Calculated properties

SrCdAgSn$_{2}$ (space group I$\bar{4}$m2, No. 119) / PBEsol+D3(BJ) / volume: 24.7 Å³/atom
Mg$_{2}$C$_{3}$ (space group C2/m, No. 12), +3% isotropic strain within the (100) plane / PET-MAD-S 1.6 (machine-learned potential) (remark: without LO-TO splitting) / highest phonon wavenumber at q = 0 (without LO–TO splitting): 1736 1/cm